First-principles data

ωB97X-D3(BJ) gives the reactant-side complex (gas-phase protolysis, WO2(CH3O)Cl + CH3OH → WO2(CH3O)2 + HCl) (singlet state) a W-Cl distance (bond that the reaction breaks) of 2.35 Å, a W-Cl Mayer bond order (bond that the reaction breaks) of 0.89, a H-O distance (bond that the reaction breaks) of 0.97 Å, a H-O Mayer bond order (bond that the reaction breaks) of 0.94, a W-O distance (bond that the reaction forms) of 2.27 Å and a W-O Mayer bond order (bond that the reaction forms) of 0.34.
ωB97X-V predicts that the transition state for the gas-phase protolysis reaction W(NH2)3Cl3 + NH3 → W(NH2)4Cl2 + HCl (step 1 of the 2-step path with 2S+1 = 1) has a W-Cl distance (bond that the reaction breaks) of 3.20 Å, a W-Cl Mayer bond order (bond that the reaction breaks) of 0.39, a H-N distance (bond that the reaction breaks) of 1.03 Å, a H-N Mayer bond order (bond that the reaction breaks) of 0.88, a W-N distance (bond that the reaction forms) of 2.25 Å and a W-N Mayer bond order (bond that the reaction forms) of 0.59.
ωB97X-D3(BJ) gives the TS for the homogeneous vapor-phase exchange of ligands that converts WO2(C2H5)Cl and Zn(C2H5)2 into WO2(C2H5)2 and Zn(C2H5)Cl (S = 0 pathway) a W-Cl distance (breaking bond) of 2.40 Å, a W-Cl Mayer bond order (breaking bond) of 0.90, a Zn-C distance (breaking bond) of 2.84 Å, a Zn-C Mayer bond order (breaking bond) of 0.08, a W-C distance (forming bond) of 2.19 Å and a W-C Mayer bond order (forming bond) of 0.94.